First-principles data

Q: What does r2SCAN+rVV10 give for Ca3SbTe (Cmce)?
A: The compression modulus is 38 GPa.

Task: estimate the r2SCAN+rVV10 result for C28H34CoN4O12 (P-1).
Answer: electron band mass 44.00 m₀

Task: estimate the r2SCAN+rVV10 result for TlAlTe2 (I4/mcm).
Answer: elastic constant C11 43.0 GPa, elastic constant C12 19.3 GPa, elastic constant C13 17.1 GPa, elastic constant C33 74.0 GPa, elastic constant C44 19.2 GPa and elastic constant C66 14.9 GPa

Q: What does DFT-r2SCAN give for Ag2CdGeO4 (I-4)?
A: The absorption cross section per particle volume (C_abs/V) for a small sphere immersed in water, 400 to 700 nm is 4.5 μm²/μm³ and the absorption cross section per particle volume (C_abs/V) for a small sphere immersed in water, 700 to 1350 nm is 0.87 μm²/μm³.

Q: What does DFT-r2SCAN give for B2 LuIr (Pm-3m)?
A: The shear modulus of elasticity is 51.4 GPa, the elastic modulus is 139 GPa, the lateral contraction ratio ν is 0.35, the mass density is 16.4 g/cc, the inverse volume compressibility is 160 GPa and the universal anisotropy index A^U is 1.3.

Q: What does r2SCAN+U give for MgMnP2O7 (P-1)?
A: The mean combined spin moment of each Mn atom and the polarization it induces is 5 μ_B.

Q: What does DFT-r2SCAN give for LaTi2Pt2 (I4/mmm)?
A: The compression modulus is 127 GPa.

Task: estimate the DFT-r2SCAN result for Y6BSe5 (C2/m).
Answer: yttrium 4d occupation number per atom 2.0, boron 2p occupation number per atom 2.7, occupied B 2p band centre relative to EF -1.68 eV, selenium 4p occupation number per atom 4.7 and occupied Se 4p band centre relative to EF -4.85 eV

Task: estimate the DFT-r2SCAN result for AcInO2Se (P21/m).
Answer: density of states effective mass for electrons 0.34 m₀, electron effective density of states (Nc) at room temperature 4.9e+18 cm⁻³, E_CB2 − E_CB1 1.37 eV, mh 1.5 m₀, effective hole mass for density of states calculations 3.1 m₀ and effective DOS Nv (T = 300 K) 1.4e+20 cm⁻³

Task: estimate the DFT-r2SCAN result for MgCo2Ga (P4/mmm).
Answer: mean atomic volume 13.1 Å³/atom

Task: estimate the DFT-r2SCAN result for AcCrO4Cl (C2/m).
Answer: E_f -2.60 eV atom⁻¹

Q: What does DFT-r2SCAN give for MoRh6Zn5 (Cmmm)?
A: The EFG Vzz (Mo) is 0.60 ×10²¹ V/m², the Mo quadrupolar asymmetry parameter ηQ is 0.83, the Mo quadrupolar coupling magnitude is 0.317 MHz and the highest ν_NQR(Mo) is 0.086 MHz.

Task: estimate the DFT-r2SCAN result for Bi3AlSb2O11 (Pc).
Answer: electron band mass 2.90 m₀

Q: What does DFT-r2SCAN give for CuZn7 (Fm-3m)?
A: The unscreened free-carrier plasma energy ħω_p is 9.63 eV, the energy of the lowest plasmon mode is 12.07 eV, the −ε′/ε″ (633 nm) is 2.5, the solar absorptivity of the opaque material is 13 %, the visible light transmission (VLT) through a 10 nm film is 18 % and the mean ε2 over 800–2500 nm (interband only, no Drude term) is 44.

Q: What does DFT-HSE06 give for Gd2S3-type Sc2O3 (Pnma)?
A: The theoretical smallest valence-to-conduction band separation at the same k-point is 3.97 eV and the theoretical band gap including spin-orbit coupling is 3.96 eV.
Experiment gives Sc2O3 (cubic, Ia-3) a band gap of 6.0 eV.

Task: estimate the DFT-r2SCAN result for rock salt neodymium mononitride.
Answer: mean Bader charge on neodymium atoms 1.84 e and mean Bader charge on nitrogen atoms -1.84 e

Q: What does r2SCAN+rVV10 give for MnTe5 (Cmmm)?
A: The Mn spin moment magnitude (with SOC) is 4.22 μ_B.

Task: estimate the r2SCAN+rVV10 shifted to the HSE06 gap result for CsNaZnTe2 (C2/c).
Answer: theoretical offset of the absorption onset above the band gap 0.14 eV, direct absorption edge (α = 10 μm⁻¹) 3.30 eV, α_direct at λ = 589 nm 0.00 per μm and photovoltaic efficiency limit of a 0.5 μm film from direct optical transitions 6.2 %

Q: What does DFT-r2SCAN give for Cs2Rb2V2O7 (C2/m)?
A: The E_f is -2.47 eV atom⁻¹.

Q: What does DFT-r2SCAN give for Hf6AuAs2 (P-62m)?
A: The shortest Hf–Au distance is 2.69 angstrom and the shortest Hf–As distance is 2.79 angstrom.

Q: What does DFT-r2SCAN give for Sr2AgSn (Fm-3m)?
A: The plasma energy ħω_p is 3.59 eV, the rms Fermi velocity ⟨v_F²⟩^(1/2) is 4.59 ×10⁵ m/s and the ρ·λ is 21.8 ×10⁻¹⁶ Ω m².

Task: estimate the DFT-r2SCAN result for Ca2Pt6GaB (R-3m).
Answer: CIELAB lightness L* 79, a* -1, CIELAB yellow-blue coordinate b* -1 and C*ab 1

Q: What does DFT-r2SCAN give for UNpMnFe (F-43m)?
A: The absorption cross section per particle volume (C_abs/V) for a small sphere immersed in water, 400 to 700 nm is 8.7 μm²/μm³ and the absorption cross section per particle volume (C_abs/V) for a small sphere immersed in water, 700 to 1350 nm is 2.3 μm²/μm³.

Q: What does DFT-r2SCAN give for cerium tetraboride (P4/mbm)?
A: The CIELAB lightness L* is 79, the a* is -5, the CIELAB yellow-blue coordinate b* is 2 and the C*ab is 6.